We ran ωB97X-D3(BJ) on the transition state of the gas-phase protolysis Rh(C2H4)2(acac) + N2H4 → Rh(NH2NH)(C2H4)2 + Hacac (singlet path; Hacac: acetylacetone (enol), acac: acetylacetonate) and found that its length of the breaking Rh–O bond is 2.16 Å, its Rh-O Mayer bond order (breaking bond) is 0.19, its length of the breaking H–N bond is 2.40 Å, its H-N Mayer bond order (breaking bond) is 0.00, its forming Rh–N bond length is 1.98 Å and its MBO of the forming Rh–N bond is 0.68.

We ran ωB97X-D3(BJ) on the product complex of the gas-phase ligand exchange Rh(acac)(cod) + AlI3 → Rh(cod)I + Al(acac)I2 (singlet; acac: acetylacetonate, cod: 1,5-cyclooctadiene) and found that its scissile Rh–O bond distance is 3.46 Å, its Mayer bond order of the reaction's scissile Rh–O bond is 0.00, its scissile Al–I bond distance is 2.97 Å, its Mayer bond order of the reaction's scissile Al–I bond is 0.22, its Rh-I bond distance (bond that forms during the reaction) is 2.60 Å and its Mayer bond order of the new Rh–I bond made by the reaction is 0.87.